Computed values

Calculations on tetragonal LaGaN2 (I-42d) with r²SCAN+rVV10 yield a highest piezoelectric coupling k² for thickness-longitudinal vibration of 4.1 %, a piezoelectric charge coefficient d_33 along the direction of its maximum of 16.5 pC/N, a piezoelectric coefficient e_33 along the direction of its maximum of 1.44 C/m², a g_33,max of 57.0 mV m/N, a d_h of 0.0 pC/N and a largest shear component of the piezoelectric tensor d_ij of 58.6 pC/N.

With DFT (r2SCAN), we obtain for monoclinic Sr(IO3)2 (P21) a highest piezoelectric coupling k² for thickness-longitudinal vibration of 14.4 %, a piezoelectric charge coefficient d_33 along the direction of its maximum of 23.5 pC/N, a piezoelectric coefficient e_33 along the direction of its maximum of 1.02 C/m², a largest thin-film transverse piezoelectric coefficient e31,f of 0.64 C/m², a g_33,max of 192.0 mV m/N and a maximum piezoelectric energy-harvesting FOM (e31,f)²/(ε_0ε_r) of 3.8 GPa.

With DFT (r2SCAN), we obtain for monoclinic NaLiNb2O6 (Pc) a highest piezoelectric coupling k² for thickness-longitudinal vibration of 42.6 %, a piezoelectric charge coefficient d_33 along the direction of its maximum of 73.0 pC/N, a piezoelectric coefficient e_33 along the direction of its maximum of 5.31 C/m², a largest thin-film transverse piezoelectric coefficient e31,f of 5.40 C/m², a g_33,max of 105.7 mV m/N and a maximum piezoelectric energy-harvesting FOM (e31,f)²/(ε_0ε_r) of 52.8 GPa.

With DFT (r2SCAN), we obtain for Ca2SbO3(OH)3 (P63cm) a highest piezoelectric coupling k² for thickness-longitudinal vibration of 34.6 %, a piezoelectric charge coefficient d_33 along the direction of its maximum of 15.4 pC/N, a piezoelectric coefficient e_33 along the direction of its maximum of 2.09 C/m², a largest thin-film transverse piezoelectric coefficient e31,f of 0.24 C/m², a g_33,max of 162.2 mV m/N and a maximum piezoelectric energy-harvesting FOM (e31,f)²/(ε_0ε_r) of 0.6 GPa.